Calculated properties

We ran r2SCAN+rVV10 on a slab model of the tetragonal HfO$_{2}$ (112) surface (P42/nmc, free-standing, 8 cation layers) (indexed on a 3.6 × 3.6 × 5.2 Å cell, with 3 H2O taken up on each face per 36 Å² cell) (remark: not checked against measurements; it may have no barrier to the lower form; only metastable) and found that its mean bond length in cation layer 1 (counted from the surface, mean of both faces) is 2.075 Å, its mean bond length in cation layer 2 (counted from the surface, mean of both faces) is 2.123 Å, its mean bond length in cation layer 3 (counted from the surface, mean of both faces) is 2.133 Å and its mean bond length in cation layer 4 (counted from the surface, mean of both faces) is 2.121 Å. When a slab model of the tetragonal Hf$_{0.5}$Zr$_{0.5}$O$_{2}$ (110) surface (P42/nmc, free-standing, 6 cation layers) (indexed on a 3.6 × 3.6 × 5.2 Å cell, Hf and Zr in alternate planes, at +3% biaxial strain, bare, held to its symmetry) is calculated with r2SCAN+rVV10 (remark: not checked against measurements; keeps its phase only while its symmetry is held), the mean bond length in cation layer 1 (counted from the surface, mean of both faces) is 2.103 Å, the mean bond length in cation layer 2 (counted from the surface, mean of both faces) is 2.153 Å and the mean bond length in cation layer 3 (counted from the surface, mean of both faces) is 2.145 Å. When a freestanding (100)-oriented ZrO$_{2}$ thin film 2 cation layers thick, cut from the ferroelectric orthorhombic Pca2_1 phase (polar axis c, in-plane lattice relaxed, with areas as cut, bare) is calculated with r2SCAN+rVV10 (remark: not checked against measurements; the film left that phase as it relaxed, and what it became depends on the search), the mean bond length in cation layer 1 (counted from the surface, mean of both faces) is 2.057 Å. When a free-standing (0001) film of 5 cation layers cut from layered hexagonal (P63/mmc) ZnO (indexed on a 3.4 × 3.4 × 4.4 Å cell, bare) is calculated with r2SCAN+rVV10 (remark: not checked against measurements), the mean bond length in cation layer 1 (counted from the surface, mean of both faces) is 2.002 Å, the mean bond length in cation layer 2 (counted from the surface, mean of both faces) is 2.027 Å and the mean bond length in cation layer 3 (counted from the surface, mean of both faces) is 2.027 Å.